Simulation summary

Calculations on B2 nickel monoaluminide (Pm-3m) with optB88-vdW yield an enthalpy of formation of -0.66 eV/atom. Experimentally, it has a formation enthalpy of -28.3 kcal/mol (CsCl type, 298 K).
Calculations on rhenium tetraboride (P63/mmc) with DFT (LDA) yield an enthalpy of formation of -0.22 eV/atom.